Ge at the symmetric Σ7 [-111] tilt grain boundary on the (321) plane in bcc Mo, one solute atom per 0.93 nm² / r2SCAN meta-GGA (remark: this method missed its lab check) / lowest segregation energy, referenced to a substitutional site in bulk Mo (negative values favour segregation): -0.94 eV